Simulation summary

CuAu-ordered GaSb0.5As0.5, (100)-plane biaxial strain: +0.8% by PET-OMat-S (machine-learned potential) -> strain-induced change in total energy 1.180 meV atom⁻¹, mean in-plane stress (negative in compression) 0.871 GPa
trigonal WSeTe (space group P-3m1, no. 164), +2% (0001) biaxial strain, out-of-plane dimension fixed by r2SCAN+D3(BJ) -> strain-induced change in total energy 10.80 meV atom⁻¹, mean in-plane stress (negative in compression) 3.701 GPa
monoclinic AlLuLa2O6 (space group C2/m, no. 12), -3.6% axial strain along [010] at fixed cross-section by PBEsol -> strain-induced change in total energy 15.97 meV atom⁻¹, axial stress under uniaxial loading (tensile positive) -11.30 GPa
ordered Sb2Se2.5S0.5, 2D slab, -0.8% in-plane uniaxial strain perpendicular to the shortest lattice vector by PBEsol -> strain-induced change in total energy 0.198 meV atom⁻¹, uniaxial stress (tension positive) -0.241 N/m
trigonal ordered Ge0.75Si0.25 (space group P3m1, no. 156), +3.6% axial strain along [11-20] at fixed cross-section by PET-OMAD-S (machine-learned potential) -> strain-induced change in total energy 10.88 meV atom⁻¹, axial stress under uniaxial loading (tensile positive) 4.178 GPa
rhombohedral Nb2WV2C5 (space group R-3m, no. 166), +2% (0001) biaxial strain, out-of-plane dimension fixed by PET-OMAD-S (machine-learned potential) -> strain-induced change in total energy 15.74 meV atom⁻¹, mean in-plane stress (negative in compression) 12.17 GPa
orthorhombic MnS (space group Cmc21, no. 36), under uniaxial strain of -0.5% in the [001] direction by SevenNet-0 (machine-learned potential) (remark: doubtful) -> strain-induced change in total energy 0.067 meV atom⁻¹, axial stress under uniaxial loading (tensile positive) -0.187 GPa
trigonal MgGeN2 (space group P3m1, no. 156), (0001)-plane biaxial strain: +0.5% by PBEsol -> strain-induced change in total energy 0.527 meV atom⁻¹, mean in-plane stress (negative in compression) 1.551 GPa
tetragonal Hf4N3 (space group I4/mmm, no. 139), (001)-plane biaxial strain: -1% by SevenNet-l3i5 (machine-learned potential) -> strain-induced change in total energy 3.519 meV atom⁻¹, mean in-plane stress (negative in compression) -4.270 GPa
MoSeTe, 2D slab, biaxial in-plane strain ε = +2% by PBEsol -> strain-induced change in total energy 9.595 meV atom⁻¹, avg. in-plane σ2D (tension > 0) 2.330 N/m
monoclinic ZnCd4SeS4 (space group Cm, no. 8), under uniaxial strain of -2.4% in the [010] direction by BLYP -> strain-induced change in total energy 2.659 meV atom⁻¹, axial stress under uniaxial loading (tensile positive) -1.366 GPa
BiSbTe3 (space group P2/m), +3% uniaxial strain along [010], other dimensions held by vdW-DF-cx (remark: doubtful) -> strain-induced change in total energy 6.407 meV atom⁻¹
trigonal AlInCO (space group P3m1, no. 156), +2.4% (0001) biaxial strain, out-of-plane dimension fixed by PBEsol -> strain-induced change in total energy 13.88 meV atom⁻¹, mean in-plane stress (negative in compression) 6.682 GPa, Fermi velocity averaged over the Fermi surface 2.595 10⁵ m/s
CdPbSSe (space group R3m), -2% biaxial strain in the (10-10) plane by PET-OMAD-S (machine-learned potential) -> strain-induced change in total energy 5.571 meV atom⁻¹, mean in-plane stress (negative in compression) -1.827 GPa
CuPt-ordered In0.5Ga0.5As (space group R3m, no. 160), (0001)-plane biaxial strain: +1.2% by PBEsol -> strain-induced change in total energy 2.737 meV atom⁻¹, mean in-plane stress (negative in compression) 1.486 GPa
trigonal MoZr2N3 (space group P-3m1, no. 164), +2% (0001) biaxial strain, out-of-plane dimension fixed by PET-OMAD-S (machine-learned potential) -> strain-induced change in total energy 15.81 meV atom⁻¹, mean in-plane stress (negative in compression) 10.87 GPa
MoS2, 2D slab, biaxial in-plane strain ε = -1.2% by WC -> strain-induced change in total energy 4.965 meV atom⁻¹, avg. in-plane σ2D (tension > 0) -2.171 N/m
tetragonal GaInMn6C2 (space group P4/mmm, no. 123), (001)-plane biaxial strain: +3% by MACE-MPA-0 (machine-learned potential) -> strain-induced change in total energy 19.00 meV atom⁻¹, mean in-plane stress (negative in compression) 7.852 GPa
hexagonal SiO2 (space group P6322, no. 182), (11-20)-plane biaxial strain: -1.5% by CHGNet 0.3.0 (machine-learned potential) -> strain-induced change in total energy 1.474 meV atom⁻¹, mean in-plane stress (negative in compression) -0.841 GPa
beta-Y2Si2O7 (space group C2/m), -1.6% biaxial strain in the (100) plane by PBE -> strain-induced change in total energy 4.410 meV atom⁻¹, mean in-plane stress (negative in compression) -3.097 GPa
3R-RhCuO2, under uniaxial strain of -1.6% in the [1-100] direction by PBEsol -> strain-induced change in total energy 1.561 meV atom⁻¹, axial stress under uniaxial loading (tensile positive) -2.272 GPa
Mo2Se3Te (space group P3m1), +1.6% biaxial strain in the (0001) plane by PBE+D3(BJ) -> strain-induced change in total energy 6.291 meV atom⁻¹, mean in-plane stress (negative in compression) 3.074 GPa
lanarkite (Pb2SO5), (001)-plane biaxial strain: +2% by PW91 -> strain-induced change in total energy 2.449 meV atom⁻¹, mean in-plane stress (negative in compression) 1.311 GPa
trigonal Al2NP (space group P3m1, no. 156), (0001)-plane biaxial strain: -0.5% by SevenNet-l3i5 (machine-learned potential) -> strain-induced change in total energy 0.478 meV atom⁻¹, mean in-plane stress (negative in compression) -1.048 GPa
monoclinic Nb2TaN3 (space group Cm, no. 8), (001)-plane biaxial strain: +3% by PET-OMAD-S (machine-learned potential) -> strain-induced change in total energy 33.51 meV atom⁻¹, mean in-plane stress (negative in compression) 15.94 GPa
tetragonal TiZrBa2O6 (space group P4/mmm, no. 123), under uniaxial strain of +4.5% in the [001] direction by rigid-ion Morse (force field) (remark: doubtful) -> strain-induced change in total energy 18.51 meV atom⁻¹, axial stress under uniaxial loading (tensile positive) 8.909 GPa
monoclinic Sn3Pb3S5Se (space group Cm, no. 8), (001)-plane biaxial strain: -3% by LDA (remark: doubtful: the cells may differ in a second way, such as a distortion that only some of them made, so their differences needn't come from the stated change) -> strain-induced change in total energy 13.35 meV atom⁻¹
monoclinic Ge2Si (space group C2/m, no. 12), (001)-plane biaxial strain: -0.5% by PBEsol -> strain-induced change in total energy 0.572 meV atom⁻¹, mean in-plane stress (negative in compression) -0.809 GPa
Li4OI2, 2D slab, biaxial in-plane strain ε = +1.5% by PET-OMAD-S (machine-learned potential) -> strain-induced change in total energy 1.889 meV atom⁻¹, avg. in-plane σ2D (tension > 0) 0.856 N/m
monoclinic Zn2Cd4Se3Te3 (space group Cm, no. 8), under uniaxial strain of -2.4% in the [010] direction by PET-OMAD-S+D3(BJ) (machine-learned potential) -> strain-induced change in total energy 2.414 meV atom⁻¹, axial stress under uniaxial loading (tensile positive) -1.129 GPa
Sb2Se2Te (space group R3m), +2% biaxial strain in the (0001) plane, other dimensions held by PBE+D3(BJ) -> strain-induced change in total energy 7.409 meV atom⁻¹, mean in-plane stress (negative in compression) 2.085 GPa
monoclinic Ni3PtGe4 (space group Pm, no. 6), +2.25% (100) biaxial strain, out-of-plane dimension fixed by MACE-MPA-0 (machine-learned potential) -> strain-induced change in total energy 10.24 meV atom⁻¹, mean in-plane stress (negative in compression) 4.705 GPa